Simulation summary

Si-Si bond oxidation step in aqueous H2O2 for Si(OH)2-Si on a (100)-like edge of a ten-atom cage cluster cut from bulk Si and terminated with H, 3 further explicit waters, etchant at 1 mol/L, an alternative to the lowest path found, multistep oxidation by LC-ωPBE-D3(BJ)/SMD//B3LYP-D4 (remark: this method missed its lab check) → Gibbs energy barrier at 25 °C (largest rise from the reactants or any minimum reached first) 104.7 kJ/mol
Si-N cleavage reaction in silicon nitride wet etching by aqueous HF2⁻ (model cluster Si(NH2)2F-NHSiH3), 1 further explicit water, etchant at 1 mol/L, an alternative to the lowest path found, associative path by ωB97M-V/SMD//B3LYP-D4 (remark: this method missed its lab check; with so few waters the separated reactants lie too high, so the etchant seems too reactive; ωB97M-V's Si-N barriers are far below those from measured etch rates) → Gibbs energy barrier at 25 °C (largest rise from the reactants or any minimum reached first) 53.5 kJ/mol